The band of the antisymmetric deformation of CH3 bonded to Si (6 modes per cell) at the reacting site after the step O-H* + SiMe3(NMe2) → O-SiMe3* + HNMe2 on (101) surface of α-cristobalite SiO2 with 4.9 Q³ silanols/nm² (computational cell 1.6 nm² in area) was studied in rev-vdW-DF2 (remark: such values missed their lab check in r2SCAN+rVV10; the product may have lower forms), where its ω_harm (intensity-weighted mean) equals 1413 cm-1.